crystal; symmetry; theory; calculated smallest direct gap [eV]
Ge₂Sb₄SeTe₇; No. 8; rev-vdW-DF2; 0.259